When an In atom (bonded to 5 O at 2.07 to 2.24 Å) in am-In2O3 (sample 5, generated by quenching, no defect introduced) is calculated with r2SCAN with semicore states (remark: such values missed their lab check, which had only other elements; a learned potential made the glass), the quadrupole coupling constant C_Q of ¹¹⁵In is -244 MHz.
When an In atom (bonded to 4 O; to 5 O without the defect; 2.76 Å from the defect) at interstitial H (charge +1; as a hydroxyl; nearest metals In at 2.6 Å, In at 2.6 Å, Zn at 2.7 Å, In at 2.8 Å and In at 3.3 Å) in amorphous 10:1:1 indium-gallium-zinc oxide is calculated with r²SCAN (remark: such values missed their lab check, which had only other elements; a learned potential made the glass), the quadrupole coupling constant C_Q of ¹¹⁵In is -267 MHz and the asymmetry parameter η of the electric field gradient tensor is 0.24.
When an In atom (bonded to 5 O; 3.01 Å from the defect) at interstitial H (charge -1; as a hydroxyl; nearest metals Zn at 2.5 Å, Zn at 2.7 Å, In at 2.7 Å, In at 3.0 Å and In at 3.0 Å) in amorphous In-Zn oxide (In:Zn = 2:1) is calculated with LAK on r2SCAN geometries (remark: such values missed their lab check, which had only other elements; a learned potential made the glass; the structure isn't a minimum in HSE06; it may ionize in a larger cell; metals trap two of the electrons, and in HSE06 such forms are almost never as stable as charge +1; includes a lasting rearrangement of the glass; the sign means little, as η is near 1), the quadrupole coupling constant C_Q of ¹¹⁵In is 164 MHz.
We ran LAK on r2SCAN geometries on an In atom (bonded to 6 O; 3.79 Å from the defect) at interstitial H (charge +1; as a hydroxyl; nearest metals Zn at 2.4 Å, Zn at 2.5 Å, Zn at 2.5 Å, In at 2.6 Å and Zn at 2.6 Å) in amorphous In-Zn oxide (In:Zn = 1:2) (remark: such values missed their lab check, which had only other elements; a learned potential made the glass; the sign means little, as η is near 1) and found that its quadrupole coupling constant C_Q of ¹¹⁵In is 99 MHz.
When an In atom (bonded to 5 O; 2.65 Å from the defect) at interstitial H (charge -1; as a hydroxyl; nearest metals Zn at 2.4 Å, Ga at 2.4 Å, In at 2.7 Å, Zn at 2.8 Å and Zn at 2.8 Å) in amorphous 1:3:2 indium-gallium-zinc oxide is calculated with HSE06 on r2SCAN geometries (remark: such values missed their lab check, which had only other elements; a learned potential made the glass; metals trap two of the electrons, and in HSE06 such forms are almost never as stable as charge +1), the quadrupole coupling constant C_Q of ¹¹⁵In is -286 MHz.
When an In atom (bonded to 5 O; 3.22 Å from the defect) at interstitial H (charge +1; as a hydroxyl; nearest metals Ga at 2.4 Å, In at 2.6 Å, Ga at 2.7 Å, In at 2.7 Å and Ga at 2.8 Å) in amorphous oxide of In and Ga in the atomic ratio 2:1 is calculated with LAK on r2SCAN geometries (remark: such values missed their lab check, which had only other elements; a learned potential made the glass), the quadrupole coupling constant C_Q of ¹¹⁵In is 336 MHz.
We ran r²SCAN on an In atom (bonded to 6 O; to 5 O without the defect; 2.73 Å from the defect) at interstitial H (charge +1; as a hydroxyl; nearest metals Zn at 2.4 Å, Ga at 2.5 Å, In at 2.7 Å, In at 2.7 Å and In at 3.0 Å) in amorphous In-Ga-Zn oxide (In:Ga:Zn = 5:1:6) (remark: such values missed their lab check, which had only other elements; a learned potential made the glass; includes a lasting rearrangement of the glass) and found that its quadrupole coupling constant C_Q of ¹¹⁵In is -103 MHz and its asymmetry parameter η of the electric field gradient tensor is 0.65.
When an In atom (bonded to 6 O; to 5 O without the defect; 2.76 Å from the defect) at interstitial H (charge -1; as a hydroxyl; nearest metals In at 2.5 Å, In at 2.5 Å, In at 2.8 Å, In at 3.0 Å and In at 3.3 Å) in amorphous In-Ga oxide (In:Ga = 3:1) is calculated with r²SCAN (remark: such values missed their lab check, which had only other elements; a learned potential made the glass; it may ionize in a larger cell; metals trap two of the electrons, and in HSE06 such forms are almost never as stable as charge +1; includes a lasting rearrangement of the glass), the quadrupole coupling constant C_Q of ¹¹⁵In is -118 MHz and the asymmetry parameter η of the electric field gradient tensor is 0.81.